{"compound": "monoclinic In5Si2", "space_group": "P2_1/m, #11", "method": "r²SCAN", "average volume per atom [Å3/atom]": 25.2}
{"compound": "(10-11)-oriented hexagonal Cu3P surface", "space_group": "P6_3cm, #185", "method": "r²SCAN+rVV10", "surface energy per unit area [J/m^2]": 1.18}
{"compound": "Cs5Ag5ZnAs4", "space_group": "P2/m", "method": "HSE06 with spin-orbit coupling", "difference between the direct and fundamental band gaps (HSE06+SOC) [eV]": 0.00, "decrease in the HSE06 bandgap on including SOC [eV]": 0.02}
{"compound": "(10-16)-oriented hexagonal MgScV2MoN5 surface", "space_group": "P6_3mc, #186", "method": "GGA-PBEsol", "surface energy per unit area [J/m^2]": 2.10}
{"compound": "BaSbSeS2", "space_group": "P21/c", "method": "vdW-DF-cx", "formation energy [eV/atom]": -1.07}
{"compound": "rhombohedral B4CN4", "space_group": "R-3c, #167", "method": "r²SCAN", "crystal density [g cm⁻³]": 2.18, "E_hull (compound itself excluded from the hull) [meV/atom]": 59, "E_coh [eV/atom]": 6.87}
{"compound": "tetragonal Co2GeS4", "space_group": "I-42m, #121", "system": "double counting: following, bands: pbesol, kelvin: 600", "method": "PBEsol+DMFT at 600 K, paramagnetic", "DMFT band gap in the paramagnetic phase [eV]": 1.9, "max. long-lived local moment mz (DMFT, PM phase) [μ_B]": 2.73, "largest unscreened (instantaneous) local moment along one axis within DMFT [μ_B]": 2.79}
{"compound": "trigonal Fe5In3O12", "space_group": "P-31m, #162", "method": "r²SCAN+U", "magnetic moment [μ_B/atom]": 0.08}
{"compound": "LiCuVF7", "space_group": "C2/c", "method": "a test of r²SCAN+U's magnetic order (no splitting calculated)", "remark": "not an altermagnet, but too close in energy to one to be ranked", "average altermagnetic splitting ⟨ΔE⟩ from HSE06 [eV]": 0.000}
{"compound": "orthorhombic Ti3Mn4AlH", "space_group": "Pmmm, #47", "method": "r²SCAN", "magnetic moment [μ_B/atom]": 0.90}
{"compound": "tetragonal Mn5AgAs2", "space_group": "I4/mcm, #140", "method": "r²SCAN+rVV10", "formation energy [eV/atom]": -0.13}
{"compound": "orthorhombic Co4Ni3Rh9Al8", "space_group": "Pmma, #51", "method": "r²SCAN", "average volume per atom [Å3/atom]": 12.5}